Simulation summary

[optB88-vdW//rev-vdW-DF2] Ru(101̄1) slab with a NH adsorbate layer, surface cell area 0.93 nm²: average formation energy per adsorbed species at 13.0 per square nanometre, relative to NH₃ and H₂ in the gas phase = -0.15 eV, average formation energy per adsorbed species at 15.1 per square nanometre, relative to NH₃ and H₂ in the gas phase = 0.15 eV
[rev-vdW-DF2//r2SCAN+rVV10] a-AlOF, reaction AlCl2* + F* + HCl(g) → AlCl3* + HF(g) at a top Al atom (originally bonded to 4 F and 2 O), rebuilt surface structure, A_cell = 1.39 nm² (remark: not checked against measurements; a state may be metastable; one site of one small amorphous model): ΔE_rxn for the ligand-uptake step = 0.79 eV